First-principles data

At the r2SCAN+rVV10//rev-vdW-DF2 level, Al(CH3)3 adsorbed on Mo(111) (remark: the same calculation in rev-vdW-DF2 missed its lab check on binding energies; some starts fell apart, so it may be short-lived) shows a ΔG of adsorption at 200 °C and a pressure of 10 Pa, harmonic adsorbate model of -2.14 eV, a ΔG of adsorption at 300 °C and a pressure of 10 Pa, harmonic adsorbate model of -1.83 eV and a ΔG of adsorption at 400 °C and a pressure of 10 Pa, harmonic adsorbate model of -1.53 eV.

At the HSE06-D3(BJ)//r2SCAN+rVV10 level, the reaction Ge-H* + WF6 → Ge-WF5* + HF (ligand exchange on a hydrogen-ended surface) on H-saturated Ge(100)-(2×1) dimer surface, one H per dimer atom (1.28 nm² surface cell) (remark: not checked against measurements) shows a precursor-state adsorption energy before reaction (negative = bound) of -0.41 eV, an energy change on going from the separated reactants to the separated products of 0.49 eV, an E_rxn with the gaseous product still adsorbed, relative to the separated reactants of 0.35 eV and an energy of desorption of the gaseous product of 0.14 eV.

According to RPBE//rev-vdW-DF2, the reaction TiCpCl3(g) + 5 AlH3(N(CH3)3)(g) → Al3Ti(s) + AlCp(g) + AlCl3(g) + 5 N(CH3)3(g) + 15/2 H2(g) (remark: this method missed its lab check, putting depositions too far uphill) has a ΔE_el for the reaction of -0.35 eV, a free energy of reaction, ΔG_r, at 200 °C and a partial pressure of 1 bar for each gas of -5.61 eV, a free energy of reaction, ΔG_r, at 300 °C and a partial pressure of 1 bar for each gas of -6.62 eV and a free energy of reaction, ΔG_r, at 400 °C and a partial pressure of 1 bar for each gas of -7.64 eV.

At the HSE06 level, H_i in a-Ga-Zn-O (Ga:Zn = 1:5) (S2 (150-atom structural model)) (remark: a learned potential made the glass; the activation energy is too high, to judge by measurements) shows a long-range diffusion barrier relative to the most stable site, q = +1 of 1.35 eV.

According to B3LYP-D4/C-PCM, the H3PO4-facilitated splitting of the Si–N linkage of Si(NH2)2F-N(SiH3)2 (a molecular model of silicon nitride) by water in aqueous media (3 extra explicit H2O, [etchant] = 1 M, associative pathway) (remark: this method missed its lab check; ωB97M-V's Si-N barriers are far below those from measured etch rates) has an increase in Gibbs energy at 25 °C across the pair of points setting the barrier in ωB97M-V of 23.4 kJ/mol.

According to rev-vdW-DF2//r2SCAN+rVV10, tricarbonyl(trimethylenemethane)ruthenium adsorbed on a full inhibitor layer of 2,2,6,6-tetramethyl-3,5-heptanedione (enol) (bound by Hthd → C11H19O2* + ½ H2; 1.9 per nm²), less one molecule per cell, on clean Ru(0001) (1.57 nm² supercell) (remark: not checked against measurements) has a non-dissociative adsorption energy (negative if bound) of -0.98 eV.

According to transition-state theory on optB88-vdW//r2SCAN+rVV10, the reaction RuCp2 → C10H9Ru* + H* (by C-H scission, with the H going to the surface's N; RuCp2 = bis(cyclopentadienyl)ruthenium) at a full inhibitor layer of acetic acid (bound by AcOH → C2H3O2* + ½ H2; 5.6 per nm²), less one molecule per cell, on bare TiN(100) (1.78 nm² cell, gas at 10 Pa) (remark: not checked against measurements; with estimated vibrations) has a log10 of the rate constant from the adsorbed state in s⁻¹ at 250 °C of -4.2.

At the r2SCAN-D4//ωB97X-D3(BJ) level, gaseous ZrH (name: zirconium monohydride) (remark: not checked against measurements; a ground state's spin is unsure) shows a vertical ionization potential of 6.81 eV, an adiabatic IP of 6.80 eV, an EA_vert of 0.59 eV and an adiabatic electron affinity EA_ad of 0.61 eV.

At the HSE06 on r2SCAN+rVV10 geometries level, a slab model of the cubic ZrO2 (100) surface (Fm-3m, free-standing, 6 cation layers) (bare slab, symmetry preserved) (remark: not checked against measurements; keeps its phase only while its symmetry is held; the k-mesh can miss a band edge) shows an EA (bulk band edge, mean of both faces) of 3.67 eV.

According to r2SCAN+rVV10, the reaction Si-O + H2O → Si-OH + H-O of one molecule with one Si-O bond in a-La2Si2O7 (single site picked for low TS energy, d(Si–O) = 1.59 Å, attacked Si coordination 4 O, leaving O coordination 1 Si + 2 La, angles to the bond at that O = 105°, 141°) (remark: a learned potential made the glass; other bonds change too) has a ΔZPE of the pre-reaction complex (vs. free molecule + bare glass) of 0.06 eV.

At the r2SCAN level, an O atom (bonded to 2 In and 1 Ga; 3.49 Å from the defect) at an O vacancy holding one H (charge -1; as H on metal; the missing O was bonded to 3 In; nearest metals In at 1.6 Å, In at 1.9 Å, In at 2.1 Å, Zn at 3.0 Å and Zn at 3.3 Å) in a-InGaZnO4 at a low density of 4.75 g/cm³ (remark: not checked against measurements; a learned potential made the glass; it may ionize in a larger cell; metals trap two of the electrons, and in HSE06 such forms are almost never as stable as charge +1; without the cell's charged background, about 0.2 eV higher per unit of positive charge; with the core hole its sign may differ) shows an O 1s binding energy shift in the initial-state approximation, relative to the O mean in the pristine film of -0.81 eV and a defect-induced initial-state shift in the O 1s binding energy of the same atom of -0.33 eV.

At the r2SCAN ΔSCF on r2SCAN+rVV10 geometries level, a Si atom (bonded to H and 3 Cl, and to O and Ir of the surface) of intact adsorbed SiHCl3 on Ir(111)-(2×2) with 0.25 ML of O in fcc sites (θ = 0.98 nm⁻²) (remark: its lab check passed, but had no case like this; partly dissociated, with a bond stretched by over 18%; at best metastable, as a reacted form is lower) shows an E_B(Si 2p3/2) (E_F = 0, calibrated to one experimental line) of 101.06 eV.

At the harmonic transition-state theory on r2SCAN+rVV10//rev-vdW-DF2 level, Al(N(CH3)2)2* + RhCl3* → Al(N(CH3)2)2Cl* + RhCl2* on the Al/Rh-terminated RhAl(110) surface (remark: the same calculation in rev-vdW-DF2 missed its lab check on barriers; the path may rise further; only an estimate, as no saddle converged) shows a log₁₀(k_1/s⁻¹), forward step, per site with θ = 1 for each adsorbed reactant, T = 200 °C of 9.5, a log₁₀(k_1/s⁻¹), forward step, per site with θ = 1 for each adsorbed reactant, T = 300 °C of 10.2, a log₁₀(k_1/s⁻¹), forward step, per site with θ = 1 for each adsorbed reactant, T = 400 °C of 10.6 and a log₁₀(k_−1/s⁻¹), reverse step, per site with θ = 1 for each reacting adsorbate, T = 300 °C of 2.1.

At the DD-r2SCAN level, O on C's site in C (Fd-3m) (in its lowest form at each charge) shows a relaxation volume for q = -1, E_F at the VBM of 4.8 Å3, a relaxation volume in charge state -1 with the Fermi level at the conduction band minimum of 3.9 Å3, a (dE_f/dε_∥)_min over orientations, (001) biaxial strain, tension positive, q = -1, E_F = E_VBM of -330 meV/%, a biaxial strain coefficient of the defect formation energy ((001) plane, tensile positive), highest value over all orientations, charge state -1, Fermi energy at the valence-band edge of -91 meV/%, a lowest slope of formation energy vs. tensile strain among defect orientations, uniaxial stress along [110], charge -1, Fermi level at the valence band maximum of -193 meV/% and a maximum strain derivative of the defect formation energy over orientations, uniaxial tension along [110], charge state -1, Fermi level at the VBM of 71 meV/%.

At the HISS level, oxygen vacancy (V_O) close to the interface between amorphous ZrO2 and amorphous Al2O3 (site in the amorphous Al2O3 film, 2.0 Å off interface 2, bonds to 3 aluminum and 1 zirconium) (remark: one site in one model; a metastable level in HSE06; includes a wider rearrangement of the stack; not converged with the cell's size; a lower structure may be missing; the same calculation in HSE06 missed its lab check) shows a (+2/+1) charge transition level above the a-ZrO2 VBM of 5.18 eV.

At the optB88-vdW//r2SCAN+rVV10 level, the reaction [C4H7O2]* + HfCp(NMe2)3 → NMe2* + [C4H7O2]Hf(C5H5)(NMe2)2* (HfCp(NMe2)3 = (cyclopentadienyl)tris(dimethylamido)hafnium) at a full inhibitor layer of butanoic acid (bound by nPrCOOH + OH* → C4H7O2* + H2O; 5.0 per nm²) on amorphous HfO2 with 6.7 OH/nm² (1.19 nm² supercell) (remark: not checked against measurements; from a constrained structure, not a true saddle; one patch of a glass that a learned potential made) shows a transition-state energy relative to the separated reactants of 3.13 eV and an activation energy from the adsorbed state of 4.20 eV.